| crystal | symmetry | functional | result |
|---|---|---|---|
| In2GaAs3 | I-4m2 | PET-MAD-S 1.6 (machine-learned potential) | elastic constant C44 40.35 GPa; Poisson's ratio (Hill) 0.278; empirically predicted hardness H_V 4.516 GPa; longitudinal acoustic velocity (polycrystalline average) 4.213 km/s; transverse wave speed c_T in a polycrystalline solid 2.338 km/s; Θ_D (elastic) 260.0 K |
| LiAlTe2 | R3m | MACE-MPA-0 (machine-learned potential) | elastic constant C44 10.37 GPa |